We ran BEEF-vdW on rev-vdW-DF2 geometries on an ordered monolayer of the amine C8H19N (R-NH2 → RNH2*, R = octyl) on bare m-HfO2(001) surface (3.79 molecules per nm², 1 per cell) (remark: this kind of calculation missed its lab check; such changes were mostly too negative) and found that its work function shift relative to the uncoated surface, from the vacuum potential step in the absence of band bending is -2.49 eV.
When Cl at a vacancy trap on the Cu sublattice of tetragonal CuAl2 in I4/mcm (Cl next to 4 Al and 2 Cu, one Al atom moved from its own site to a site of Cu) is calculated with RPBE on rescaled r2SCAN geometries (remark: not checked against measurements), the vacancy trapping energy of interstitial chlorine neglecting zero-point energy (positive when trapping is favorable) is 0.66 eV and the energy released when the vacancy captures an interstitial Cl atom (positive if exothermic, with r²SCAN zero-point correction) is 0.67 eV.
When hydrogen interstitial (H_i) in low-density amorphous InGaZnO4, density 4.75 g/cc (168-atom sample no. 1) is calculated with r2SCAN + transition-state theory (remark: a learned potential made the glass; not checked against measurements), the kinetic isotope effect for diffusion, DH/DD, at 100 °C is 2.9, the kinetic isotope effect for diffusion, DH/DD, at 200 °C is 2.4, the kinetic isotope effect for diffusion, DH/DD, at 300 °C is 2.1 and the kinetic isotope effect for diffusion, DH/DD, at 400 °C is 2.0.
When the vanadium self-interstitial in tetragonal Al3V in I4/mmm (D022 structure) is calculated with RPBE + dilute-defect thermodynamics (remark: not checked against measurements; a host atom left its site as it relaxed; may not be converged with the cell's size), the effective defect formation energy in the stoichiometric compound at low temperature is 4.88 eV.
When the reaction SiH2Br* → SiHBr* + H* on Si-terminated tetragonal WSi2(112) is calculated with harmonic transition-state theory on RPBE//rev-vdW-DF2 (remark: the surface itself rearranges), the base-10 logarithm of the forward reaction rate constant in s⁻¹ at 200 °C is 6.3, the base-10 logarithm of the forward reaction rate constant in s⁻¹ at 300 °C is 7.3, the base-10 logarithm of the forward reaction rate constant in s⁻¹ at 400 °C is 8.0 and the log10 of the site-normalized backward rate constant in s⁻¹ at unit coverages, 300 °C is 5.1.
When the reaction Ru(dmbd)(CO)3* → Ru(CO)3* + dmbd* on Ru(0001) precovered with 3.8 NH per nm² (1.59 nm² cell, dmbd: 2,3-dimethylbutadiene) is calculated with harmonic transition-state theory on RPBE//rev-vdW-DF2 (remark: a lower path may have been missed; only an estimate, as no saddle converged; may be too fast, as any rise to the separated fragments isn't counted), the base-10 logarithm of the forward reaction rate constant in s⁻¹ at 200 °C is -5.0, the base-10 logarithm of the forward reaction rate constant in s⁻¹ at 300 °C is -1.8, the base-10 logarithm of the forward reaction rate constant in s⁻¹ at 400 °C is 0.5 and the common logarithm of the reaction probability per surface collision from the gas phase at 300 °C, layer blocking not included is -21.6.
When the gas-phase dissociative ionization e⁻ + AsH(OMe) → As(OMe)⁺ + H + 2 e⁻ is calculated with B2GP-PLYP-D3(BJ)//ωB97X-D3(BJ) (remark: not checked against measurements), the 0 K thermochemical limit for the reaction is 10.68 eV.
When gaseous Ir(NH2) (name: amidoiridium) is calculated with B2GP-PLYP-D3(BJ)//ωB97X-D3(BJ) (remark: not checked against measurements; spin-contaminated), the EA (vertical) is 0.68 eV, the AEA is 0.91 eV and the VDE (anion) is 1.08 eV.
We ran r2SCAN+rVV10 with HSE06 band edges on an aluminum interstitial defect (Al_i) in 2H-WS2 (with the pure elements as reservoirs) (remark: a lower state may be missing; not checked against measurements) and found that its formation energy with the Fermi level at midgap is 2.09 eV and its preferred defect charge q with the electron chemical potential at mid-gap is 1 e.
We ran transition-state theory on optB88-vdW//r2SCAN+rVV10 on the reaction Mo(NtBu)2(NMe2)2 → Mo(NtBu)2(NMe2)* + NMe2* (Mo(NtBu)2(NMe2)2 = bis(tert-butylimido)bis(dimethylamido)molybdenum) at a full inhibitor layer of trimethoxy(propyl)silane (bound by Si(nPr)(OMe)3 → SiC5H13O2* + CH2O* + ½ H2; 2.0 per nm²) on clean molybdenum (110) surface (1.54 nm² cell, gas at 10 Pa) (remark: not checked against measurements; the inhibitors move aside, over an unknown barrier; with estimated vibrations) and found that its Arrhenius activation energy of the reaction from the adsorbed state at 250 °C is 2.60 eV, its log10(k/s⁻¹) from the adsorbed state at 250 °C is -16.6 and its log10 of forward reaction events per site per second at 250 °C, disregarding the reverse reaction is -22.1.
When the unimolecular decomposition AlHI2⁻ → I⁻ + AlHI in vacuum is calculated with ωB97M-V//ωB97X-D3(BJ) (remark: not checked against measurements), the energy of dissociation at 0 K is 1.80 eV.
We ran transition-state theory on r2SCAN+rVV10 on the reaction Si-Si + H2O → Si-OH + H-Si of one molecule with one Si-Si bond in a-SiO_x with x = 1.75 (simulation cell: Si40O70) (at one 2.32 Å bond picked for a low transition state and as typical, with the attacked Si bonded to 3 O and 1 Si, and the leaving Si to 3 O and 1 Si at angles of 103°, 111° and 119° to the bond) (remark: not checked against measurements; the glass is a bond-switching model; other bonds change too; may be several orders of magnitude too high; no tunnelling or back reaction) and found that its log10(k/s⁻¹) at 25 °C, with the molecule already next to the bond is -21.0 and its log₁₀ k_eff (effective rate per bond in s⁻¹, equilibrium with 1 bar gas, 25 °C) is -21.1.
When a cobalt dopant on a copper site (Co_Cu) in monoclinic CuAl in C2/m (the 4i Cu site whose nearest neighbor is Al at 2.49 Å, cell with β = 125°) is calculated with LAK + defect scattering theory (remark: not checked against measurements), the Tr(Δρ0)/(3c) (c → 0) is 5.67 μΩ cm per at.%.
We ran r2SCAN+rVV10 on P42/nmc HfO2 containing 6.25 cation% Al, compensating O vacancies on 1.56% and further uncompensated O vacancies on 3.12% of the O sites (stress-free, one quasi-random Hf30Al2O61 cell) (remark: the tetragonal cell is distorted, and is tetragonal only on average) and found that its average dynamical charge of Al, Born (transverse) is 3.14 e, its average dynamical charge of Hf, Born (transverse) is 5.06 e and its average dynamical charge of O, Born (transverse) is -2.59 e.
When Cr adatom on free-standing 1L 1H-MoSe2 with a MoSe6 nanopore (one Mo and all six Se bonded to it absent) (where it lands) is calculated with r2SCAN+rVV10 (remark: this method missed its lab check), the perpendicular distance from the mid-plane of the sheet is 0.03 Å.
We ran DFT (r2SCAN) on substitutional W on Si sites at the (011) twin boundary of C54-TiSi2 (most stable site, one solute atom per 1.13 nm², with a the shortest axis and c the longest) and found that its shortest W–Si interatomic distance involving the solute is 2.45 Å, its shortest W–Ti interatomic distance involving the solute is 2.57 Å, its net atomic charge of the W solute (Bader) is -0.27 e and its volume of the Voronoi polyhedron around the W solute is 14.3 Å3.